Simulation summary

crystal  space group  system  method  γ$_{surf}$ [J m⁻²]
tetragonal Ag$_2$GaBO$_4$  I$\bar{4}$, No. 82  (100) surface plane, slab thickness = 7.3 Å  PBEsol  1.17